{"compound": "V3FeAl2C2", "space_group": "No. 156", "system": "under biaxial strain of +2% in the (0001) plane, other dimensions fixed", "method": "DFT (PBEsol)", "magnetic moment [μB/atom]": 0.22}
{"compound": "MnIrPt6", "space_group": "No. 139", "system": "under biaxial strain of +2.4% in the (001) plane, other dimensions fixed", "method": "HSE06 hybrid DFT", "magnetic moment [μB/atom]": 0.26}
{"compound": "Ge2Hg2STe3", "space_group": "No. 123", "method": "vdW-DF2", "density of states within about 0.2 eV of the Fermi level [states/eV per atom]": 0.448}
{"compound": "Zr2HgAl", "space_group": "No. 123", "method": "DFT-LDA", "computed band gap [eV]": 0.00}
{"compound": "Ba2Cu2PSbF2", "space_group": "P4mm", "system": "on the lattice of Ba2Cu2AsSbF2", "method": "HSE06 hybrid DFT", "density of states within about 0.2 eV of the Fermi level [states/eV per atom]": 0.246}
{"compound": "PoCl2", "space_group": "No. 123", "system": "P4/mmm starting geometry", "method": "HSE06 hybrid DFT", "formation energy [eV/atom]": -0.13}
{"compound": "cubic perovskite BaMoO3", "space_group": "Pm-3m", "method": "WC", "density of states within about 0.4 eV of the Fermi level [states/eV per atom]": 0.387}
{"compound": "4H-germanium", "space_group": "No. 194", "system": "strained +4.5% in shear between [0001] and [11-20]", "method": "GFN1-xTB (tight binding)", "energy relative to the unstrained cell [meV/atom]": 4.299, "shear stress [GPa]": 1.235}
{"compound": "Mn2Au4Pd3", "space_group": "No. 12", "system": "with the lattice vectors of Mn2Au4Cu3", "method": "HISS", "computed band gap [eV]": 0.00}
{"compound": "MgZnSe2", "space_group": "P3m1", "system": "+4.5% uniaxial strain along [0001], other dimensions held", "method": "vdW-DF-C09", "electron effective mass [m_e]": 0.13}
{"compound": "C2H12N12O4", "space_group": "C2/c", "system": "at 3 GPa", "method": "DD-r2SCANH", "computed smallest direct gap [eV]": 4.681}
{"compound": "chalcopyrite copper gallium sulfide", "space_group": "No. 122", "experimental value": "electron mass 0.13 m_e (phase-shift-difference)", "method": "HSE06 hybrid DFT", "electron effective mass [m_e]": 0.20}
{"compound": "ZnAsP", "space_group": "R3m", "method": "DFT (PBEsol)", "computed band gap [eV]": 0.00}
{"compound": "WV3S2Se6", "space_group": "No. 156", "system": "with the lattice vectors of WMo3S2Se6", "method": "MGGAC", "magnetic moment [μB/atom]": 0.25}
{"compound": "Cu2MnHfS4", "space_group": "Fmm2", "method": "DFT (PBEsol)", "magnetic moment [μB/atom]": 0.00}
{"compound": "tetragonal TaRu", "system": "under 8 GPa pressure", "method": "WC", "density of states within about 0.2 eV of the Fermi level [states/eV per atom]": 0.984, "mean Fermi velocity [10⁵ m/s]": 5.026}
{"compound": "CsCuC2", "space_group": "No. 131", "method": "HSE06 hybrid DFT", "computed band gap [eV]": 3.01}
{"compound": "NaTaO2", "space_group": "No. 194", "method": "HSE06 hybrid DFT", "electron effective mass [m_e]": 1.17}
{"compound": "Ir4Ru5Ni", "space_group": "No. 123", "method": "DFT (PBEsol)", "formation energy [eV/atom]": 0.02}
{"compound": "CsHgTlCl6", "space_group": "No. 149", "method": "MVS", "remark": "doubtful", "hole mass (harmonic mean over directions) [m_e]": 5.584}
{"compound": "TiNbCo2Cu", "space_group": "No. 136", "method": "r2SCAN+rVV10", "remark": "doubtful: it includes the strain energy of another functional's geometry", "energy relative to the Pmc21 order [meV/atom]": -0.480}
{"compound": "NOClF4", "space_group": "No. 108", "system": "under 2 GPa pressure", "method": "HSE06+D3", "change in volume [%]": -7.211}
{"compound": "C6H12O6Re2S2", "space_group": "No. 2", "method": "TASK", "remark": "doubtful", "electron effective mass [m_e]": 5.99}
{"compound": "Fe4CoPt3", "space_group": "No. 123", "method": "PET-OMat-S (machine-learned potential)", "elastic constant C44 [GPa]": 102.2, "Poisson's ratio (Hill average)": 0.326, "longitudinal speed of sound in a polycrystal [km/s]": 4.721, "transverse speed of sound in a polycrystal [km/s]": 2.397, "elastic Debye temperature [K]": 337.0}